Computed values

ordered PtI$_{1.25}$Br$_{0.75}$ [P1] by MGGAC (remark: doubtful) => harmonic mean of the directional hole effective masses 2.591 m_e
ordered Mg$_{0.75}$Zn$_{0.25}$Se [Cm] by PBEsol => harmonic mean of the directional hole effective masses 0.435 m_e, G$_{Hill}$ 16.57 GPa, E$_{Hill}$ 44.83 GPa, highest Γ-point phonon frequency of the simulation cell 317.2 cm-1, ν$_{VRH}$ 0.353, polycrystalline longitudinal elastic wave velocity v$_{l}$ 4.416 km/s